DFT results

Within DFT (r2SCAN), KAgF4 (I4/mcm) is found to have a bulk modulus of 29 GPa.

BeAl$_{2}$GeO$_{6}$ (P2$_{1}$, No. 4) was studied in DFT (r2SCAN), where its bulk modulus equals 235 GPa.

Pd$_{4}$Bi (I4/m, No. 87) was studied in DFT-PBE, where its bulk modulus equals 134 GPa.

Cs3CoF5 (P-43m) was studied in DFT (r2SCAN), where its bulk modulus equals 24 GPa.

Gd$_{3}$InN (Pm$\bar{3}$m, No. 221) was studied in DFT (r2SCAN), where its bulk modulus equals 86 GPa.

Within DFT (r2SCAN), ScInSn$_{2}$ (P4/mmm, No. 123) is found to have a bulk modulus of 65 GPa.

Zr$_{4}$W$_{3}$ (P6/mmm, No. 191) was studied in DFT-PBE, where its bulk modulus equals 157 GPa.

MnBeSi (Imm2, No. 44) was studied in DFT (r2SCAN), where its bulk modulus equals 152 GPa.

Within r2SCAN+rVV10, KZnBi (P6$_{3}$/mmc, No. 194) is found to have a bulk modulus of 25 GPa.

NaGaH$_{4}$ (C222$_{1}$, No. 20) was studied in DFT (r2SCAN), where its bulk modulus equals 13 GPa.

post-perovskite CaPtO$_{3}$ was studied in r2SCAN+rVV10, where its bulk modulus equals 176 GPa.

Co2ZrAl (Fm-3m) was studied in DFT (r2SCAN), where its bulk modulus equals 150 GPa.

Ti2CN (P63/mmc) was studied in DFT (r2SCAN), where its bulk modulus equals 273 GPa.

Within DFT (r2SCAN), MgNi2H3 (Cmce) is found to have a bulk modulus of 128 GPa.

Within DFT (r2SCAN), Co2CuAl3 (P-3m1) is found to have a bulk modulus of 159 GPa.

MgPd2Al (Fm-3m) (no spin) was studied in DFT (r2SCAN), where its bulk modulus equals 137 GPa.